DFT results

| Compound | Case | Theory | Remark | Core-level O 1s binding energy (from the vacuum level of the adsorbate-free surface, calibrated to one measured line) [eV] | Core-level O 1s binding-energy shift (relative to the substrate's own line) [eV] |
|---|---|---|---|---|---|
| α-cristobalite SiO2(101) with 4.9 single silanols per nm² | surface O atom (bonded to Si, and to Hf of the adsorbate; 0.4 Å below the adsorbate-free surface's top heavy atom) beside the adsorbed product of the step O-Hf(NEtMe)3* + H2O2 → O-Hf(NEtMe)2(OOH)* + HNEtMe (earlier: Hf(NEtMe)4 binds at O-H and loses NEtMe as HNEtMe), coverage 0.61 per nm² | PBEsol ΔSCF on r²SCAN+rVV10 geometries | its lab check passed, but had no case like this; the product may have lower forms | 536.33 | -1.61 |